Simulation summary

We ran LDA on neutral Zn on the Ti site (site 2 of 2) in InO$_{2}$Ti$_{4}$Zn (space group P$\bar{6}$m2, no. 187) (32-site supercell) and found that its average DOS within approximately ±0.4 eV of the Fermi level is 0.633 states/eV per atom. We ran HSE06 on neutral interstitial La in AgAl$_{7}$La$_{2}$ (space group P$\bar{4}$m2, no. 115) (30-site supercell) and found that its average DOS within approximately ±0.4 eV of the Fermi level is 0.349 states/eV per atom. When the neutral Si vacancy (next to 4 Ge) in ordered Ge$_{3.5}$Si$_{2.5}$C (space group R3m, no. 160) (42-site supercell) is calculated with HSE06, the average DOS within approximately ±0.4 eV of the Fermi level is 0.134 states/eV per atom. When a P substitutional on Se (site 2 of 2) in GeLa$_{8}$Se$_{7}$ (space group I4/mmm, no. 139) (1 out of 14) is calculated with LDA, the average DOS within approximately ±0.4 eV of the Fermi level is 0.456 states/eV per atom. We ran SOGGA on neutral Al on the Fe site in Al$_{3}$CaFe$_{2}$ (space group Cmcm, no. 63) (24-site supercell) and found that its average DOS within approximately ±0.4 eV of the Fermi level is 0.649 states/eV per atom, its spin polarisation in the vicinity of the Fermi level is -18.68 %, its total magnetic moment per cell is 9.386 Bohr magnetons and its largest local spin magnetic moment μ$_{spin}$ is 1.792 Bohr magnetons. We ran r2SCAN on Se substituting for S (site 1 of 3) in a sheet of FeNb2S6 (1 in 18) and found that its average DOS within approximately ±0.4 eV of the Fermi level is 0.201 states/eV per atom, its spin polarisation in the vicinity of the Fermi level is -17.76 %, its total magnetic moment per cell is 7.424 Bohr magnetons and its largest local spin magnetic moment μ$_{spin}$ is 2.549 Bohr magnetons. We ran optB88-vdW on a Br substitutional on Se (site 4 of 4) in Pt$_{5}$SSe$_{4}$Te$_{5}$ (space group P3m1, no. 156) (1 out of 12) and found that its average DOS within approximately ±0.4 eV of the Fermi level is 0.394 states/eV per atom. When the neutral Pd vacancy (11-fold site) in Ag$_{2}$Ni$_{3}$Pd$_{3}$Sn$_{4}$ (space group P2/m, no. 10) (24-site supercell) is calculated with optB88-vdW, the average DOS within approximately ±0.4 eV of the Fermi level is 0.413 states/eV per atom.